DFT results

At the r2SCAN meta-GGA level, one excess Zr atom in hydrogenated a-SiN at 20 at.% H (charge state +2, averaged over the lowest-energy site in each cell) (remark: this method missed its lab check; the glass is a bond-switching model) shows a distance from Zr to its nearest atom of 1.92 Å.